DFT-PBE run on rocksalt SnTe, neutral Te antisite on the Sn site, supercell of 32 atoms, under tin-rich conditions (remark: doubtful) finished: formation energy = 1.46 eV
DFT (LDA) run on orthorhombic In₂GaN₃ (space group Imm2, orthorhombic), neutral vacant Ga site, 30-atom supercell, referenced to the pure elements (remark: doubtful: it includes the strain energy of another functional's geometry) finished: formation energy = 7.83 eV
DFT-PBEsol run on rutile GeO₂ (space group P4₂/mnm, tetragonal), neutral vacant Ge site, supercell of 24 atoms, under oxygen-rich conditions finished: formation energy = 6.32 eV
PET-MAD-S 1.6 (machine-learned potential) run on WMoTe4 (space group P-6m2), neutral H interstitial, 24-atom cell, from the pure elements (remark: doubtful: it includes the strain energy of another functional's geometry) finished: formation energy = 0.36 eV
DFT-PBE run on B2 AlIr, neutral Al antisite on the Ir site, supercell of 32 atoms, under iridium-rich conditions (remark: doubtful: it includes the strain energy of another functional's geometry) finished: formation energy = 4.04 eV
vdW-DF-cx run on orthorhombic SiGe (space group Pmma, orthorhombic), neutral interstitial Si, supercell of 32 atoms, under silicon-rich conditions (remark: doubtful: it includes the strain energy of another functional's geometry) finished: formation energy = 3.60 eV
PET-OMat-S (machine-learned potential) run on orthorhombic Pt₃Au₂Ag (space group Amm2, orthorhombic), neutral vacant Au site (site 1 of 2), 36-atom supercell, referenced to the pure elements finished: formation energy = 0.58 eV
PBE+D3 run on monoclinic Mg₆SeSTe₄ (space group C2/m, monoclinic), neutral interstitial S, 36-atom supercell, referenced to the pure elements (remark: doubtful: it includes the strain energy of another functional's geometry) finished: formation energy = 0.58 eV
PET-OMAD-S (machine-learned potential) run on cubic BaPbSO₆ (space group F-43m, cubic), neutral vacant Ba site, 36-atom supercell, referenced to the pure elements finished: formation energy = 7.39 eV
PET-OMat-S (machine-learned potential) run on NaI (space group Fm-3m), neutral I vacancy, 32-atom cell, Na-rich finished: formation energy = 0.27 eV
PET-MAD-S 1.6 (machine-learned potential) run on SnSb₂Te₄, neutral Te antisite on the Sn site in a sheet, 28-atom supercell, referenced to the pure elements finished: formation energy = 1.27 eV
rev-vdW-DF2 run on monoclinic Sn₂S₃Se (space group Cm, monoclinic), neutral vacant Se site (site 2 of 2), 24-atom supercell, referenced to the pure elements finished: formation energy = 1.28 eV
r2SCAN+rVV10 run on tetragonal Cu₂AlGaS₄ (space group I-4, tetragonal), neutral Al antisite on the Ga site, 32-atom supercell, referenced to the pure elements (remark: doubtful: it includes the strain energy of another functional's geometry) finished: formation energy = -1.03 eV
PET-MAD-S 1.6 (machine-learned potential) run on monoclinic GeSi₂ (space group C2/m, monoclinic), neutral Ge antisite on the Si site (next to 2 Ge and 2 Si), in-plane biaxial strain of -3%, (001) orientation (pseudocubic {311}), 36-atom simulation cell, Ge-rich growth conditions finished: formation energy = 0.09 eV
PW91 run on rhombohedral InGaAsBi (space group R3m, rhombohedral), neutral vacant Ga site, 28-atom supercell, referenced to the pure elements (remark: doubtful: it includes the strain energy of another functional's geometry) finished: formation energy = 1.37 eV
MACE-MPA-0 (machine-learned potential) run on monoclinic VSnTe₄ (space group P2/m, monoclinic), neutral vacant vanadium site, 24-atom supercell, referenced to the pure elements (remark: doubtful: it includes the strain energy of another functional's geometry) finished: formation energy = 1.77 eV